beta-Ga2O3 in C2/m, Sn on Ga's site next to Zn on Ga's site, charge 0, on the Ga site with 6 O at 1.94 to 2.07 Å, atom: Sn with 6 O at 1.99 to 2.12 Å, part of the defect by PBEsol ΔSCF on r2SCAN geometries (remark: such values missed their lab check, which had only other elements) → Sn 3d XPS chemical shift vs. Sn on the Ga site (q = +1) -0.47 eV
alpha-CaF2, tantalum diffusing interstitially, path: the lowest for long-range travel, charge +2 by r²SCAN (remark: the supercell may bias an open shell's anisotropy; not checked against measurements) → strain derivative of the migration barrier for biaxial strain in the (001) plane (tensile positive), minimum over orientations -145 meV/%, dE_m/dε for in-plane biaxial strain, (001) plane (ε > 0 in tension, max. over orientations) -33 meV/%, min. dE_m/dε over orientations (uniaxial stress ∥ [110], tensile ε > 0) -72 meV/%, upper limit over orientations of the slope of hopping barrier versus tensile strain, uniaxial loading along [110] 32 meV/%
HfZrO4 in Pc, Au on Hf's site, net spin 1 μB at charge -2 and 0 μB at charge -3 by r²SCAN (remark: it has rearranged away from the named sites; one vibration describes it poorly; the host also self-traps holes; such values missed their lab check) → PL band width W(0 K) for hole capture by the -3 state 0.38 eV
RuAl in #221, V_Ru–Br complex, Br next to 8 Al and 6 Ru, including the vacancy's formation, Br taken from HBr with release of H2, removed Ru referred to the pure element by r2SCAN+rVV10 on rescaled r2SCAN geometries (remark: not checked against measurements) → dissolution energy neglecting zero-point vibrations 3.90 eV, impurity solution energy after r2SCAN zero-point correction 3.88 eV
COOH(ad) on a Mo(110) slab preloaded with 2.3 acac ligands per nm², 1.75 nm² cell, acac: acetylacetonate by rev-vdW-DF2 (remark: this method missed its lab check on clean surfaces; the layer has a lower arrangement that the search missed; the clean surface's cell may differ in width) → change in adsorption energy relative to the clean surface (positive = weaker binding) 0.38 eV
a Si dangling bond (backed by two O and one Ge) near the interface of SiO2 on Ge(001), 1.1 Å into the amorphous SiO2 from interface 2, Fermi level at the VBM of Ge, against H2 molecules by HSE06 (remark: one site in one model; not checked against measurements) → E^f (q = +1), H-passivated site as reference 0.28 eV, E^f (q = -1), H-passivated site as reference 2.43 eV
O vacancy in the interfacial region of orthorhombic Hf0.5Zr0.5O2(100) on amorphous Al2O3, 1.9 Å into the amorphous Al2O3 from interface 2, at a site bonded to 3 Al by HISS (remark: one site in one model; a metastable level in HSE06; not converged with the cell's size; the same calculation in HSE06 missed its lab check) → trap level E_t(+1/0) referenced to E_V of orthorhombic Hf0.5Zr0.5O2 3.72 eV
polar Pca2₁ HfO2 containing Y on 6.25% of cation sites together with compensating O-site vacancies on 1.56% of O sites, (111) film at +1% biaxial strain, one quasi-random Hf30Y2O63 cell, uniform polarization reversal with the polar and spacer layers swapping roles by HSE06 on r2SCAN+rVV10 geometries (remark: another path to the same state is lower) → theoretical band-gap energy (at the transition state) 5.18 eV
C substituting for O near the a-HfO2/a-In2O3 interface, 2.3 Å into the amorphous In2O3 from interface 1 by r²SCAN (remark: one site in one model; one charge is only metastable; the glass itself may hold the carrier; includes a wider rearrangement of the stack; a lower state of another sort isn't counted; an unsure charge correction; the same calculation in HSE06 missed its lab check) → Fermi level above the amorphous In2O3 VBM at which charge states +6 and +4 have equal formation energy 1.76 eV
Pb2ZrTiO6 in #160, Pd_Ti defect, with the pure elements as reservoirs by rev-vdW-DF2 with HSE06 band edges (remark: not checked against measurements) → defect formation energy at mid-gap 8.53 eV, q minimizing the formation energy E_f(q) at E_F = E_g/2 above the VBM 0.00 e
reaction Al(N(CH3)2)2I* → Al(N(CH3)2)I* + N(CH3)2* on Al/Cu-terminated η2-CuAl(001) (axes b < c < a) by harmonic transition-state theory on optB88-vdW//rev-vdW-DF2 (remark: the same calculation in rev-vdW-DF2 missed its lab check on barriers; the barrier may be too low, as DFT didn't follow the whole path) → log10 k_f(200 °C) in s⁻¹ 2.1, log10 k_f(300 °C) in s⁻¹ 4.2, log10 k_f(400 °C) in s⁻¹ 5.6, log10 of the reverse rate coefficient in s⁻¹ per surface site at 300 °C, for unit coverages of the reacting species 6.1, log₁₀ of the surface reaction probability per collision from the gas phase at 300 °C 0.0
amorphous In-Zn oxide (In:Zn = 1:1), Zn atom (bonded to 4 O; 3.76 Å from the defect) at an O vacancy with one H 4.6 Å away (charge -1; as H on metal; the missing O was bonded to 3 In and 1 Zn; the metals nearest to the vacant site are In at 1.7 Å, In at 2.3 Å, In at 2.5 Å, In at 2.5 Å and Zn at 3.5 Å) by r²SCAN (remark: not checked against measurements; a learned potential made the glass; it may ionize in a larger cell; metals trap two of the electrons, and in HSE06 such forms are almost never as stable as charge +1; without the cell's charged background, about 0.2 eV higher per unit of positive charge; with the core hole its sign may differ) → ΔE_B(Zn 1s, initial state) with respect to the pristine-film Zn average 0.73 eV, initial-state Zn 1s core-level binding energy shift relative to the same atom in the defect-free structure -0.01 eV
amorphous In-Ga-Zn-O (In:Ga:Zn = 5:1:6), O atom (bonded to 2 In and 3 Zn; 2.72 Å from the defect) at an O vacancy holding two H (charge +2; as one H on metal and a hydroxyl; the missing O was bonded to 1 In and 2 Zn; nearest metals Zn at 1.9 Å, Zn at 2.0 Å, In at 2.2 Å, Zn at 2.7 Å and Zn at 3.1 Å) by LAK on r2SCAN geometries (remark: such values missed their lab check; a learned potential made the glass) → ¹⁷O quadrupole coupling constant (C_Q) 1.98 MHz
ScF3(100) at its fivefold site, reaction ScI2* + F* → Sc vacancy + ScFI2(g) at a top Sc atom (originally bonded to 5 F), 1.62 nm² cell by rev-vdW-DF2//r2SCAN+rVV10 (remark: not checked against measurements; a state may be metastable; includes a rearrangement of the surface; the vacancy's form may be peculiar to r2SCAN+rVV10) → desorption energy of the volatile etch product 5.11 eV
a-InZnO (In:Zn = 2:1), In atom (bonded to 5 O; 2.48 Å from the defect) at an O vacancy (charge +2; the missing O was bonded to 3 In and 1 Zn; nearest metals In at 2.3 Å, In at 2.5 Å, In at 2.6 Å, In at 2.8 Å and Zn at 2.9 Å) by LAK on r2SCAN geometries (remark: such values missed their lab check, which had only other elements; a learned potential made the glass; includes a lasting rearrangement of the glass) → C_Q(¹¹⁵In) -186 MHz
an O vacancy near the interface of orthorhombic HfO2(100) on amorphous SiO2, 3.3 Å into the amorphous SiO2 from interface 2, at a site bonded to 2 Si by TASK (remark: one site in one model; the same calculation in HSE06 missed its lab check) → trap level E_t(+2/0) referenced to E_V of orthorhombic HfO2 0.90 eV
clean amorphous InGaZnO4 surface, band of the Ga-O stretch of O bonded to Al and Ga (mixed with the Al-O stretch of O bonded to Al and Ga; one mode per cell) at the reacting site after the step AlMe2* → AlMe* + Me* (earlier: AlMe3 monomer dissociates at its bond to Me), 1.2 nm² cell by GGA-PBEsol (remark: not checked against measurements; one small patch, and a learned potential made the glass; the product may have lower forms) → integrated IR absorption intensity per cell, polarised along the surface normal 4.8 km/mol
Al/F co-substituted tetragonal Hf0.5Zr0.5O2 of space group P42/nmc, with Al on 6.25% of cation sites and F on 3.12% of anion sites, stress-free, one quasi-random Hf15Zr15Al2O62F2 cell by LDA (remark: not checked against measurements) → mean electronic dielectric constant 5.20
hydroxylated (-111)-oriented monoclinic HfO2 surface with 2.3 × 10¹⁴ terminal and 2.3 × 10¹⁴ bridging OH per cm², band of the O-H stretch of OH bonded to Hf (one mode per cell) at the reacting site before the step O-H* + Si(nPr)Cl3 → O-Si(nPr)Cl2* + HCl, 1.3 nm² cell by r2SCAN+rVV10 (remark: such values missed their lab check in r2SCAN+rVV10) → harmonic wavenumber 3809 1/cm, anharmonic wavenumber ν̃_anh (Morse approximation) 3623 1/cm, harmonic frequency of the deuterated isotopologue (D replacing H) 2772 1/cm
elementary step Al(CH3)I* → Al(CH3)* + I* on the Al/Cu-terminated θ-CuAl2(101) surface by harmonic transition-state theory on r2SCAN+rVV10//rev-vdW-DF2 (remark: the same calculation in rev-vdW-DF2 missed its lab check on barriers) → log10 k_f(200 °C) in s⁻¹ 11.4, log10 k_f(300 °C) in s⁻¹ 11.6, log10 k_f(400 °C) in s⁻¹ 11.8, log10 of the reverse rate coefficient in s⁻¹ per surface site at 300 °C, for unit coverages of the reacting species 9.0
amorphous In-Ga-Zn oxide (In:Ga:Zn = 3:1:1), O atom (bonded to 2 In and 1 Ga; to 3 In and 1 Ga without the defect; 1.82 Å from the defect) at interstitial H (charge -1; as a hydroxyl; nearest metals Ga at 2.5 Å, In at 2.7 Å, Ga at 2.7 Å, In at 2.9 Å and Ga at 3.1 Å) by LAK on r2SCAN geometries (remark: such values missed their lab check; a learned potential made the glass; it may ionize in a larger cell; metals trap two of the electrons, and in HSE06 such forms are almost never as stable as charge +1; includes a lasting rearrangement of the glass) → ¹⁷O quadrupole coupling constant (C_Q) -3.04 MHz
gaseous La(vinyl)3, name: trivinyllanthanum by ωB97M-V//ωB97X-D3(BJ) → La 5d weight in the excess-electron MO of the relaxed anion 34 %, La 6s weight in the excess-electron MO of the relaxed anion 34 %, C 2p weight in the excess-electron MO of the relaxed anion 5 %, residual weight of the relaxed anion's extra-electron orbital after projecting out the occupied free-atom shells 24 %, rms radius of the anion orbital holding the extra electron after geometry relaxation 3.0 Å
C in #227, Hf_C defect, charge +1, spin 1/2, about Cs symmetry, nucleus: C with 4 C at 1.51 to 1.55 Å, 2.19 Å from the atom with the most spin, mean of 2 alike by HSE06 → isotropic ¹³C hyperfine coupling constant 7.22 MHz, dipolar ¹³C hyperfine coupling constant T (A∥ = a_iso + 2T) 2.32 MHz, integrated spin magnetization in the atom's Voronoi volume 0.014 electrons, s-orbital spin population in the atom's PAW sphere 0.001 electrons, atomic p spin population ρ_p (PAW sphere) 0.009 electrons
wet-chemical oxidation of the Si-H bond of SiF3-H by H2O2 with added HF in aqueous solution, 3 further explicit waters, etchant at 1 mol/L, its parts already together, multistep oxidation by LC-ωPBE-D3(BJ)/SMD//B3LYP-D4 (remark: this method missed its lab check; the change with temperature is unreliable) → common logarithm of the transition-state theory (TST) rate per bond per second with 1 molar pre-associated etchant at 80 °C -2.8
ScAl in #221, unsupported Ø 1 nm nanowire with [111] axial orientation, made, 24 atoms per repeat, as Al12Sc12 by PBEsol on rescaled r2SCAN geometries (remark: partly reconstructed from the ideal cut) → largest local magnetic moment on any atom 0.24 μB, lowest signed atom-resolved magnetic moment (positive along the largest moment) -0.05 μB, sum of local magnetic moments per 24-atom cell 0.82 μB
Ge, F_i–C_Ge pair, at the measured lattice, charge +1, Cs symmetry, local vibrational mode: the 2nd highest of 4 by r²SCAN → fraction of the mode's kinetic energy localized on the defect's C atom 0.84, fraction of the mode's kinetic energy localized on the defect's F atom 0.09, fractional contribution to the mode kinetic energy from a Ge neighbour 1.87 Å away from the F of the defect 0.02, fractional contribution to the mode kinetic energy from a Ge neighbour 2.08 Å away from the C of the defect 0.02, vibration angle of the defect's C atom from a ⟨100⟩ direction 14 deg
alpha-quartz GeO2 in #152, B_Ge defect, net spin 1 μB at charge 0 and 0 μB at charge -1 by HSE06 (remark: such energies were too low in their lab check) → vertical emission energy for recombination of a conduction band electron with the defect in charge state 0 1.26 eV, vertical defect-to-conduction-band transition energy, initial charge -1 4.59 eV, vertical emission energy for recombination of a valence band hole with the defect in charge state -1 0.99 eV, Franck-Condon photoionization energy for hole release from charge 0 4.32 eV
wurtzite AlN in P63mc, Pt on Al's site, charge -2, spin 1/2, about C1 symmetry, nucleus: Pt with 3 N at 2.06 to 2.18 Å, part of the defect and with the most spin by PBEsol on HSE06 geometries → integrated spin magnetization in the atom's Voronoi volume 0.532 electrons
CdTe, Cr_Cd defect, in the growth that favours it most, with chemical potentials relative to the elements of 0 eV for Cr and -0.23 eV for Cd by r2SCAN+rVV10 with HSE06 band edges (remark: not checked against measurements) → defect formation energy at the valence band maximum (q = +1) 0.55 eV, defect formation energy at the valence band maximum (q = 0) 0.94 eV, defect formation energy at the valence band maximum (q = -1) 2.20 eV, defect formation energy at mid-gap 0.94 eV
SiO2(101) (α-cristobalite, 4.9 single silanols/nm²), band of the O-H stretch of weakly hydrogen-bonded OH bonded to Si (the higher in wavenumber of 2 such; 2 modes per cell) at the reacting site before the step O-H* + Hf(MeCp)2Me(OMe) → O-Hf(MeCp)2(OMe)* + CH4, 1.6 nm² cell by r2SCAN+rVV10 (remark: not checked against measurements) → integrated IR absorption intensity per cell, polarised along the surface normal 8.9 km/mol
Cp adsorbed on Ni/Si-terminated NiSi(111) precovered with 10.4 O per nm², 1.16 nm² cell by RPBE//rev-vdW-DF2 (remark: the same calculation in rev-vdW-DF2 missed its lab check on clean surfaces; the layer has a lower arrangement that the search missed; the search may have missed a lower arrangement of the layer; may include a further rebuilding of the surface) → formation energy ΔE_f with respect to gaseous CH4 and H2 7.57 eV, change in adsorption energy relative to the clean surface (positive = weaker binding) 1.64 eV
SiO2 on (1-100) 4H-SiC, O atom (bonded to 1 C at 1.47 Å and 1 Si at 1.65 Å with an angle of 128°; 5.0 Å from the defect's centre; 1.2 Å into the amorphous SiO2 from the interface) at an O vacancy (charge 0; 0.3 Å into the amorphous SiO2 from the interface) in a stack by HSE06 ΔSCF (remark: atoms' shifts narrowly missed their lab check; one small model of the interface) → O 1s core-level shift (CLS) referenced to the same atom in the defect-free cell 0.03 eV